crystal  system  theory  remark  result
two-layer stack of SnS<sub>2</sub> over GaS in parallel orientation with interlayer slip from AbbA BcA to AbbA CaB  atomic planes listed from the bottom, A/B/C for anions, layers strained to share one in-plane unit cell  DFT-LDA  not checked against measurements  peak interlayer shear stress (out of AbbA BcA stacking) 347 MPa
bilayer of GaSe-type Ga2SSe (Se-Ga-Ga-S from the bottom) on H-MoTe2 sliding from AbA BccB to AbA CaaC stacking  atomic planes listed from the bottom, A/B/C for anions, layers strained to share one in-plane unit cell  DFT-LDA  not checked against measurements  peak interlayer shear stress (out of AbA BccB stacking) 486 MPa
R-type BN bilayer whose stacking order changes from Ab Bc to Ab Ca as one layer slides over the other  with -2% biaxial strain applied, stacking notation starts at the bottom, capitals mark anions  r2SCAN+rVV10  not checked against measurements  peak interlayer shear stress 282 MPa; 2D elastic constant C11 of one layer 345.5 N/m; 2D elastic constant C12 of one layer 91.6 N/m
antiparallel heterobilayer of PtSe<sub>2</sub> on HfS<sub>2</sub> undergoing interlayer sliding from AbC AcB to AbC BaC  atomic planes listed from the bottom, A/B/C for anions, layers strained to share one in-plane unit cell  DFT-LDA  not checked against measurements  peak interlayer shear stress (out of AbC AcB stacking) 434 MPa
bilayer of WSSe (Se-W-S from the bottom) on WSSe (S-W-Se from the bottom) sliding from AbA BaB to AbA CbC stacking  stacking sequence read from the bottom up, capital letters denote anions  r2SCAN+rVV10  not checked against measurements  peak interlayer shear stress (out of AbA BaB stacking) 612 MPa
antiparallel bilayer of ZrS2 on GaSe sliding from AbbA BaC to AbbA CbA stacking  atomic planes listed from the bottom, A/B/C for anions, layers strained to share one in-plane unit cell  DFT-LDA  not checked against measurements  peak interlayer shear stress (out of AbbA CbA stacking) 464 MPa
0°-aligned GaS bilayer with one layer shifting laterally from AbbA BccB to AbbA CaaC registry  stacking sequence read from the bottom up, capital letters denote anions  r2SCAN+rVV10  not checked against measurements; the shear stress is rough  peak interlayer shear stress 292 MPa
antiparallel bilayer of CdI2-type CaCl2 on InSe sliding from AbbA BaC to AbbA CbA stacking  atomic planes listed from the bottom, A/B/C for anions, layers strained to share one in-plane unit cell  DFT-LDA  not checked against measurements  peak interlayer shear stress (out of AbbA BaC stacking) 308 MPa
a parallel bilayer of MoS2 sliding from AbA BcB to AbA CaC stacking  at -1% biaxial strain, sites lettered from the bottom, anions in capitals  r2SCAN+rVV10  not checked against measurements  peak interlayer shear stress 453 MPa; 2D elastic constant C11 of one layer 155.1 N/m; 2D elastic constant C12 of one layer 38.1 N/m
a parallel bilayer of HfS2 on GaS sliding from AbbA BcA to AbbA CaB stacking  sites lettered from the bottom, anions in capitals, strained to a common lattice  r2SCAN+rVV10  not checked against measurements; the shear stress is rough  peak interlayer shear stress (out of AbbA BcA stacking) 349 MPa
bilayer of H-MoSTe (Te-Mo-S from the bottom) on MoSe2 sliding from AbA BaB to AbA CbC stacking  atomic planes listed from the bottom, A/B/C for anions, layers strained to share one in-plane unit cell  DFT-LDA  not checked against measurements  peak interlayer shear stress (out of AbA BaB stacking) 1057 MPa
parallel H-MoTe<sub>2</sub> bilayer switching from AbA BcB to AbA CaC stacking by interlayer sliding  with -1% biaxial strain applied, stacking notation starts at the bottom, capitals mark anions  r2SCAN+rVV10  not checked against measurements  peak interlayer shear stress 410 MPa; 2D elastic constant C11 of one layer 98.0 N/m; 2D elastic constant C12 of one layer 21.5 N/m
two-layer stack of SnS<sub>2</sub> over GaSe in parallel orientation with interlayer slip from AbbA BcA to AbbA CaB  atomic planes listed from the bottom, A/B/C for anions, layers strained to share one in-plane unit cell  DFT-LDA  not checked against measurements  peak interlayer shear stress (out of AbbA BcA stacking) 414 MPa
bilayer of H-MoSTe (S-Mo-Te from the bottom) on WSe2 sliding from AbA BaB to AbA CbC stacking  atomic planes listed from the bottom, A/B/C for anions, layers strained to share one in-plane unit cell  DFT-LDA  not checked against measurements  peak interlayer shear stress (out of AbA BaB stacking) 620 MPa
parallel PtSe<sub>2</sub> (top)/SnS<sub>2</sub> (bottom) bilayer along the AbC AbC → AbC BcA sliding path  atomic planes listed from the bottom, A/B/C for anions, layers strained to share one in-plane unit cell  DFT-LDA  not checked against measurements  peak interlayer shear stress (out of AbC AbC stacking) 754 MPa
bilayer of GaSe-type In2SSe (S-In-In-Se from the bottom) on InSe sliding from AbbA BccB to AbbA CaaC stacking  atomic planes listed from the bottom, A/B/C for anions, layers strained to share one in-plane unit cell  DFT-LDA  not checked against measurements  peak interlayer shear stress (out of AbbA BccB stacking) 391 MPa